Simulation summary

Task: estimate the r²SCAN+rVV10 result for a single Mg adatom on Ge(100)-(2×1), with one H on each dimer atom.
Answer: d_min(adatom–H) at the saddle point of the lowest-energy hopping path 2.56 Å, adatom height at the transition state of the easiest hop, relative to the clean surface's outermost atom 1.33 Å, net Bader charge at the saddle point of the lowest-energy hopping path 0.24 e and abs(m_s) of the adatom from Hirshfeld partitioning, saddle point of the lowest-barrier hop 0.00 Bohr magnetons

Q: What does r²SCAN+rVV10 give for one Ga atom adsorbed on Si(111) with each topmost Si atom capped by a single H (remark: may depend on the cell and k-mesh)?
A: The adatom–H bond length (shortest) at the most stable site is 2.40 Å, the vertical adatom height in the most favourable adsorption site, referenced to the clean surface's outermost atom is 0.50 Å and the adatom local spin magnetic moment, magnitude, by Hirshfeld analysis at the energetically most favorable site is 0.04 Bohr magnetons.

Q: What does r²SCAN+rVV10 give for a single Ga adatom on 4H-SiC(0001), with one H on each top Si atom (remark: may depend on the cell and k-mesh)?
A: The d_min(adatom–H) at the saddle point of the lowest-energy hopping path is 2.20 Å, the adatom height at the transition state of the easiest hop, relative to the clean surface's outermost atom is 1.92 Å, the net Bader charge at the saddle point of the lowest-energy hopping path is 0.16 e and the abs(m_s) of the adatom from Hirshfeld partitioning, saddle point of the lowest-barrier hop is 0.68 Bohr magnetons.

Task: estimate the rev-vdW-DF2 result for a single adsorbed Zn atom on θ-TaN(0001) bearing a full NH layer at the next N positions (remark: an idealized termination).
Answer: adatom–H bond length (shortest) at the most stable site 2.78 Å, vertical adatom height in the most favourable adsorption site, referenced to the clean surface's outermost atom 2.20 Å, net atomic charge from Bader analysis at the most stable site 0.02 e and adatom local spin magnetic moment, magnitude, by Hirshfeld analysis at the energetically most favorable site 0.00 Bohr magnetons